## ScSi (Cmcm), N(i)-V(Sc)
r2SCAN meta-GGA results
remark: probably only metastable against splitting into two defects; another form has nearly the same energy
defect relaxation volume (192-site supercell): 0.1 Å3
shortest defect–Si distance: 1.92 Å
N defect to vacant-site-center distance: 2.08 Å
Q_Bader(N), defect atom: -2.05 e

## monoclinic ZrO2, Ge(Zr)-Sr(Zr), in its lowest form at each charge
HSE06 hybrid DFT results
remark: the pair may not be bound; not checked against measurements
charge-state -4 relaxation volume, Fermi level pinned to the valence band edge: 22.7 Å3
trace of the relaxation volume tensor for q = -4, EF at the CBM: 25.0 Å3
biaxial strain coefficient of the formation energy ((001) plane, tensile strain positive) in charge state -4, Fermi energy at the valence-band maximum: -548 meV/%
slope of defect formation energy vs. tensile strain, uniaxial stress along [100], charge -4, Fermi level at the valence band edge: -265 meV/%